{"compound": "monoclinic hafnium oxide", "space_group": "P21/c", "system": "N-Nb pair (N_{i}–Nb_{Hf}), charge +2, atom: O with 1 N at 1.44 Å, 2 Hf at 2.16 to 2.41 Å and 1 Nb at 2.19 Å, 1.4 Å from the defect", "method": "r2SCAN ΔSCF", "remark": "such values missed their lab check", "O 1s core-level shift relative to the same site in the perfect crystal [eV]": 2.88, "O 1s XPS chemical shift vs. the mean of all oxygen sites in the defect-free crystal [eV]": 2.64, "initial-state contribution to the O 1s core-level shift relative to the same site in the perfect crystal [eV]": 3.00, "ΔE_B(O 1s) due to final-state effects (vs. the same site in the pristine host) [eV]": -0.12}
{"compound": "a-In-Zn-O (cation ratio In:Zn = 5:1)", "system": "O atom (neighbours Zn at 1.86 Å (which has 4 O), Zn at 2.01 Å (5 O), In at 2.12 Å (5 O), In at 2.27 Å (5 O); 2.72 Å from the defect) at an O vacancy (charge 0; the missing O was bonded to 2 In and 2 Zn; nearest metals In at 1.6 Å, Zn at 1.9 Å, In at 2.2 Å, Zn at 2.7 Å and In at 3.8 Å)", "method": "HSE06 ΔSCF on r2SCAN geometries", "remark": "not checked against measurements; a learned potential made the glass; it may ionize in a larger cell", "O 1s core-level binding energy shift relative to the O average in the defect-free film [eV]": 0.36}
{"compound": "amorphous 1:3:6 indium-gallium-zinc oxide", "system": "O atom (neighbours Ga at 1.88 Å (which has 4 O), Zn at 1.97 Å (4 O), Zn at 2.04 Å (3 O), In at 2.13 Å (5 O); 2.62 Å from the defect) at an O vacancy holding one H (charge +1; as H on metal; the missing O was bonded to 1 Ga and 3 Zn; nearest metals Zn at 1.8 Å, Zn at 1.8 Å, Zn at 2.7 Å, Zn at 2.9 Å and Ga at 2.9 Å)", "method": "LAK ΔSCF on r2SCAN geometries", "remark": "not checked against measurements; a learned potential made the glass; includes a lasting rearrangement of the glass; without the cell's charged background, about 0.2 eV higher per unit of positive charge", "O 1s core-level binding energy shift relative to the O average in the defect-free film [eV]": 0.86}
{"compound": "(101) surface of α-cristobalite SiO2 with a single-silanol density of 4.9 nm⁻²", "system": "O atom (in C12H29O4Zr; bonded to H, C and Zr; donating an H bond to O) of reacted Zr(OiPr)4 (turned into C12H29O4Zr (with H from the slab, on O)), areal coverage of 0.61 per square nanometer", "method": "HSE06 ΔSCF on r2SCAN+rVV10 geometries", "remark": "not checked against measurements; other products may be lower", "core-level O 1s binding-energy shift (relative to O bonded to C and Zr in gaseous Zr(OiPr)4) [eV]": 2.10}
{"compound": "Al2O3 on (001) silicon", "system": "O atom (bonded to 3 Al at 1.79 to 1.98 Å; 2.0 Å from the defect's centre; 2.5 Å into the amorphous Al2O3 from the interface) at an O vacancy (charge +2; 3.8 Å into the amorphous Al2O3 from the interface) in a stack", "method": "HSE06 ΔSCF", "remark": "atoms' shifts narrowly missed their lab check; one small model of the interface; includes a wider rearrangement of the stack; an unsure alignment", "O 1s core-level shift (CLS) referenced to the same atom in the defect-free cell [eV]": 0.57}
{"compound": "amorphous Ga-Zn oxide (Ga:Zn = 5:1)", "system": "O atom (neighbours Ga at 1.83 Å (which has 4 O), Ga at 1.89 Å (5 O), Ga at 1.93 Å (3 O); 3.0 Å from the defect) at an O vacancy (charge 0; the missing O was bonded to 3 Ga; nearest metals Ga at 1.5 Å, Ga at 1.6 Å, Ga at 2.3 Å, Ga at 3.4 Å and Ga at 3.4 Å)", "method": "LAK ΔSCF on r2SCAN geometries", "remark": "not checked against measurements; a learned potential made the glass", "O 1s core-level binding energy shift relative to the O average in the defect-free film [eV]": -0.16}
{"compound": "a-HfO2/ML-WSe2", "system": "O atom (bonded to 3 Hf at 2.14 to 2.23 Å; 5.1 Å from the defect's centre; 2.8 Å into the amorphous HfO2 from the interface) at interstitial H (charge -1; 1.2 Å into the amorphous HfO2 from the interface) in a stack", "method": "r2SCAN ΔSCF on HSE06+D3(BJ) geometries", "remark": "atoms' shifts narrowly missed their lab check; one small model of the interface", "O 1s XPS peak shift toward higher binding energy from the average position inside the amorphous HfO2 before the defect is introduced [eV]": -0.41}
{"compound": "a-SiO2-coated a-InGaZnO4", "system": "O atom (bonded to 1 H at 0.99 Å and 2 In at 2.08 to 2.14 Å; bonded to the added H; 1.0 Å into the amorphous InGaZnO4 from the interface) at a Ga vacancy with added 2 H (charge -1; 2.4 Å into the amorphous InGaZnO4 from the interface) in a stack", "method": "PBEsol ΔSCF on HSE06 geometries", "remark": "atoms' shifts narrowly missed their lab check; one small model of the interface; includes a wider rearrangement of the stack; atoms move off their sites", "O 1s core-level shift (CLS) referenced to the same atom in the defect-free cell [eV]": 0.80, "initial-state O 1s binding energy shift relative to the same atom in the defect-free structure [eV]": 0.25, "contribution of final-state screening to the oxygen 1s XPS shift compared with the same atom without the defect [eV]": 0.55}
{"compound": "TiN(001)/monoclinic HfO2(010)/TiN(001) capacitor with excess oxygen (3.7 atoms/nm²)", "system": "O atom (bonded to 1 Si at 1.69 Å and 3 Hf at 2.28 to 2.50 Å; bonded to the added Si; 4.2 Å into the monoclinic HfO2(010) from the electrode's outer plane) at Si on Hf's site (3.6 Å into the monoclinic HfO2(010) from the electrode's outer plane) in a stack", "method": "PBEsol ΔSCF on r2SCAN geometries", "remark": "atoms' shifts narrowly missed their lab check; one small model of the interface; includes a wider rearrangement of the stack", "O 1s core-level shift (CLS) referenced to the same atom in the defect-free cell [eV]": 0.76, "initial-state O 1s binding energy shift relative to the same atom in the defect-free structure [eV]": 0.49, "contribution of final-state screening to the oxygen 1s XPS shift compared with the same atom without the defect [eV]": 0.27}
{"compound": "HfO2/SiO2 on Si(001)", "system": "O atom (bonded to 3 Hf at 2.04 to 2.10 Å; 2.5 Å from the defect's centre; 3.3 Å into the amorphous HfO2 from the SiO2/HfO2 interface nearest the channel's upper face) at an O vacancy (charge 0; 1.1 Å into the amorphous HfO2 from the SiO2/HfO2 interface nearest the channel's upper face) in a stack", "method": "HSE06 ΔSCF", "remark": "atoms' shifts narrowly missed their lab check; one small model of the interface; includes this model's interface dipole", "O 1s CLS vs. the average BE in the interior of the defect-free a-SiO2 layer atop the channel [eV]": -1.57}
{"compound": "SiO2 on (110) silicon", "system": "O atom (bonded to 1 Si at 1.61 Å and 1 As at 1.77 Å with an angle of 150°; bonded to the added As; 1.9 Å into the amorphous SiO2 from the interface) at a Si dangling bond (backed by two O and one Si) with As in place of the Si (charge 0; 1.5 Å into the amorphous SiO2 from the interface) in a stack", "method": "PBEsol ΔSCF on HSE06 geometries", "remark": "atoms' shifts narrowly missed their lab check; one small model of the interface", "O 1s core-level shift (CLS) referenced to the same atom in the defect-free cell [eV]": -0.55, "initial-state O 1s binding energy shift relative to the same atom in the defect-free structure [eV]": 0.03, "contribution of final-state screening to the oxygen 1s XPS shift compared with the same atom without the defect [eV]": -0.58}
{"compound": "amorphous In-Ga-Zn oxide (In:Ga:Zn = 3:2:1)", "system": "O atom (neighbours Ga at 1.83 Å (which has 4 O), Zn at 2.07 Å (5 O), In at 2.20 Å (6 O), Ga at 2.32 Å (5 O); 2.97 Å from the defect) at interstitial H (charge -1; as H on metal; nearest metals Ga at 1.6 Å, Ga at 2.9 Å, In at 3.0 Å, Zn at 3.5 Å and Ga at 3.5 Å)", "method": "r2SCAN ΔSCF", "remark": "not checked against measurements; a learned potential made the glass; usually not the lowest form at this charge; without the cell's charged background, about 0.2 eV higher per unit of positive charge", "O 1s core-level binding energy shift relative to the O average in the defect-free film [eV]": -0.16}
{"compound": "a-Al2O3-coated a-InGa3Zn2O8", "system": "O atom (bonded to 1 S at 1.67 Å and 2 Al at 1.93 to 1.99 Å; bonded to the added S; 0.1 Å into the amorphous InGa3Zn2O8 from the interface) at an O vacancy with added S (charge +2; 1.4 Å into the amorphous InGa3Zn2O8 from the interface) in a stack", "method": "PBEsol ΔSCF on HSE06 geometries", "remark": "atoms' shifts narrowly missed their lab check; one small model of the interface; includes a wider rearrangement of the stack; an unsure alignment; atoms move off their sites", "O 1s core-level shift (CLS) referenced to the same atom in the defect-free cell [eV]": 2.52, "initial-state O 1s binding energy shift relative to the same atom in the defect-free structure [eV]": 2.34, "contribution of final-state screening to the oxygen 1s XPS shift compared with the same atom without the defect [eV]": 0.18}
{"compound": "a-Ga-Zn-O (cation ratio Ga:Zn = 1:5)", "system": "O atom (of a hydroxyl; neighbours Zn at 2.02 Å (which has 4 O), Zn at 2.06 Å (4 O), Zn at 2.07 Å (2 O); H at 1.017 Å; 1.02 Å from the defect) at interstitial H (charge -1; as a hydroxyl; nearest metals Zn at 2.5 Å, Zn at 2.5 Å, Zn at 2.6 Å, Zn at 2.6 Å and Zn at 2.9 Å)", "method": "LAK ΔSCF on r2SCAN geometries", "remark": "a learned potential made the glass; it may ionize in a larger cell; metals trap two of the electrons, and in HSE06 such forms are almost never as stable as charge +1; includes a lasting rearrangement of the glass; without the cell's charged background, about 0.2 eV higher per unit of positive charge", "O 1s core-level binding energy shift relative to the O average in the defect-free film [eV]": 0.76}
{"compound": "bare Ge(100), with buckled dimers (p(2×2))", "system": "O atom (in OH; bonded to H, and to Ge of the surface) of the adsorbed product of the step H2O → OH* + H* (H2O dissociates at a bond to H), coverage 0.78 per nm²", "method": "PBEsol ΔSCF on r2SCAN+rVV10 geometries", "remark": "not checked against measurements; the product may have lower forms", "O 1s CLS relative to O coordinated to 2 H in an isolated H2O molecule [eV]": -3.84}
{"compound": "amorphous Ga2O3", "system": "O atom (neighbours Ga at 1.83 Å (which has 4 O), Ga at 1.89 Å (4 O), Ga at 1.98 Å (5 O); 2.41 Å from the defect) at interstitial H (charge -1; as H on metal; nearest metals Ga at 1.6 Å, Ga at 1.8 Å, Ga at 3.3 Å, Ga at 3.3 Å and Ga at 3.4 Å)", "method": "LAK ΔSCF on r2SCAN geometries", "remark": "not checked against measurements; a learned potential made the glass; usually not the lowest form at this charge; without the cell's charged background, about 0.2 eV higher per unit of positive charge", "O 1s core-level binding energy shift relative to the O average in the defect-free film [eV]": -0.36}